First-principles data

| Crystal | Space group | Case | Method | Remark | Result | measured |
|---|---|---|---|---|---|---|
| O8SnTi3 | Cmmm | - | PBE0 | - | ΔH_f -2.8 eV/atom | - |
| (10-11) As2SrZn2 surface | P-3m1 | - | r2SCAN | - | specific surface energy 0.4 J m⁻² | - |
| (411) Cs4O surface | I4_1/amd | - | r2SCAN+rVV10 | - | work function φ 1.8 eV | - |
| GaLaTe2 | P2_1/m | temperature: 300 | Boltzmann equation in PBEsol | - | isotropic average of κ_ph at T = 300 K from the Peierls-Boltzmann equation at the PBEsol level 1.54 W/(m·K); lattice thermal conductivity along the least conductive direction at 300 K (BTE, PBEsol) 1.47 W/(m·K); ratio of highest to lowest directional lattice thermal conductivity at 300 K from the Boltzmann transport equation with PBEsol 1.10; mean frequency-normalised phonon broadening at 300 K from Boltzmann transport with the PBEsol functional 4.04 %; fraction of lattice thermal conductivity due to wave-like tunneling at 300 K from the Boltzmann transport equation with PBEsol 8.67 % | - |
| Sc2BiP | R-3m | - | Eliashberg theory (on r2SCAN's linear response, with PBEsol's spin-orbit correction) | - | Sommerfeld constant from r2SCAN with any spin-orbit coupling correction included 3.36 mJ/(mol K²); anisotropic Migdal–Eliashberg critical temperature T_c (r²SCAN, SOC-corrected where applicable) 0.0 K; λ_e-ph 0.21; T_c (isotropic Migdal–Eliashberg) 0.0 K; λ⟨ω²⟩ (r2SCAN, with any SOC correction) 122 meV²; Allen-Dynes logarithmic average frequency ω_ln (r2SCAN, any SOC correction included) 18.8 meV | - |
| CdMg2Se3 | Cc | - | r2SCAN+rVV10 | - | ρ 4.12 g/cc; ΔE vs. competing phases 14 meV atom⁻¹; atomization energy per atom 3.38 eV/atom | - |
| (311) sulvanite copper niobium selenide surface | - | - | r2SCAN | may be polar | specific surface energy 0.6 J m⁻² | - |
| AsSc5Se4 | Immm | - | r2SCAN | - | minimum over directions of the phonon-limited resistivity ρ at 300 K (r2SCAN, with SOC correction if any) 35.56 μΩ-cm | - |
| (10-14) Ni6Ti7 surface | R-3m | - | r2SCAN | - | work function φ 3.8 eV | - |
| ScCoRu | Imma | - | PBEsol | - | ΔH_f -0.4 eV/atom | - |
| (10-12) AlSc2 surface | P6_3/mmc | - | r2SCAN | - | specific surface energy 1.5 J m⁻² | - |
| BiSbTh | P4/nmm | - | vdW-DF-cx | - | calculated E_gap 0.0 eV | - |
| (110) α-BiLi surface | - | - | r2SCAN+rVV10 | - | specific surface energy 0.5 J m⁻² | - |
| MgGa2S4 | I-4 | - | HSE06 | - | calculated E_gap 4.0 eV | - |
| BaNi2P3 | Cmcm | - | r2SCAN with the coupling to phonons | - | Sommerfeld constant from r2SCAN with any spin-orbit coupling correction included 5.81 mJ/(mol K²) | - |
| Ga3MgY | I-4m2 | spin-orbit: if heavy | isotropic Eliashberg theory in r2SCAN | - | isotropic Eliashberg T_c (r2SCAN, SOC-corrected where applicable) 3.7 K | - |
| Ba2BiO4 | I4/mmm | - | G0W0@r2SCAN | - | band narrowing at E_F from r2SCAN to G0W0 -9 %; occupied bandwidth from G₀W₀ on top of r²SCAN 1.61 eV; G_0W_0(r²SCAN) QP spectral weight Z at the Fermi energy 0.619 | - |
| Al3N4Y | Cm | - | r2SCANh | - | calculated direct band gap 4.30 eV; calculated SOC-corrected band gap 3.70 eV; ρ 3.86 g/cc; ΔE vs. competing phases 284 meV atom⁻¹ | - |
| (100) La2Se4Sr surface | I-42d | different surface termination | r2SCAN+rVV10 | - | specific surface energy 0.8 J m⁻² | - |
| MgCdSe2 | P-4m2 | - | r2SCAN | - | calculated E_gap 2.0 eV | - |
| Sc4SiS2 | C2/m | - | r2SCAN | - | B_0 77 GPa | - |
| In5S8Zn | F-43m | - | r2SCAN | - | r2SCAN resistivity of a square wire of width 8 nm at 300 K, including any spin-orbit correction 104.7 μΩ-cm; Drude transport lifetime τ_tr at T = 300 K 8.0 fs; phonon-limited resistivity at 77 K from the Ziman formula (r2SCAN, including any spin-orbit correction) 10.99 μΩ-cm; unscreened plasma frequency ω_p from the r²SCAN functional 2.91 eV; phonon-limited TCR at 300 K (r2SCAN, including any SOC correction) 0.371 % per K; ratio of worst-direction to best-direction resistivity in r2SCAN, after any SOC correction 1.00 | - |
| Ba3Te7Th | Imm2 | temperature: 300, carriers: electrons, doping: 19 | r2SCAN | - | ratio of the maximum n-type power factor along the best axis to the worst-axis power factor at the same carrier concentration (AMSET, 300 K) 1000; ZT at optimal n-type doping (T = 300 K, assumed κ_L) 0.23; electron DP constant 4.2 eV; clamped-ion permittivity ε_∞ used for AMSET transport calculations 8.2 | - |
| C2Nb4Si | Cmcm | - | r2SCAN | - | modulus of rigidity (G) 120 GPa; Young modulus 308 GPa | - |
| W5N6 | P63/mcm | - | r2SCAN | - | modulus of rigidity (G) 198 GPa; Young modulus 496 GPa | - |
| NiSi2Sm3 | Pnma | - | r2SCAN | - | ρ 6.76 g/cc; ΔE vs. competing phases -36 meV atom⁻¹; DOS(E_F) 0.40 per eV per atom | - |
| AlAsO4 | I-4 | - | r2SCAN | - | maximum zone-center phonon frequency without the nonanalytic correction 978 cm⁻¹; dominant Raman peak position (120–400 cm⁻¹ window) 360 cm⁻¹; Raman scattering efficiency of the strongest peak in the 120–400 cm⁻¹ range 102.9 10⁻⁹ per cm and steradian; Raman area ratio A_peak/A_total (strongest peak within 120–400 cm⁻¹ over full spectrum) 50 %; differential Raman cross-section per unit volume summed over all non-LO lines between 120 and 400 cm⁻¹ 142.5 10⁻⁹ per cm and steradian | - |
| Bi2ReZr6 | P-62m | - | PBEsol with the coupling to phonons, with spin-orbit coupling | - | Sommerfeld constant γ calculated with spin-orbit interaction 36.56 mJ/(mol K²) | - |
| Al2CoZr6 | P-62m | - | r2SCAN | - | ρ 6.04 g/cc; ΔE vs. competing phases 10 meV atom⁻¹; atomization energy per atom 5.44 eV/atom; DOS(E_F) 0.99 per eV per atom | density = 6.08 g/cm³ (β1-K2UF6 type, X-ray density, X-ray powder diffraction) |
| CuF5Zn2 | Cmcm | - | r2SCAN | - | calculated direct band gap 0.22 eV | - |
| Hg2Se3Zn | Imm2 | temperature: 300 | HSE06 | k-mesh untested | lattice thermal conductivity along the most conductive direction at 300 K from the Boltzmann transport equation with HSE06 1.51 W/(m·K); HSE06-BTE average κ_lat at 300 K with no isotope scattering 1.27 W/(m·K); lattice contribution to the a-axis thermal conductivity at 300 K (HSE06 + BTE) 1.51 W/(m·K); κ_L along b at 300 K (BTE, HSE06) 1.06 W/(m·K); BTE-predicted c-direction phonon thermal conductivity κ_ph at 300 K in HSE06 1.22 W/(m·K) | - |
| CuPdS2 | Pmna | temperature: 300 | Boltzmann equation in PBEsol | without scattering by electrons; metallic, and in good metals electrons carry most of the heat; the lattice part leaves out scattering by electrons, so may be too high | isotropic average of κ_ph at T = 300 K from the Peierls-Boltzmann equation at the PBEsol level 13.70 W/(m·K); lattice thermal conductivity along the least conductive direction at 300 K (BTE, PBEsol) 11.73 W/(m·K); ratio of highest to lowest directional lattice thermal conductivity at 300 K from the Boltzmann transport equation with PBEsol 1.39 | - |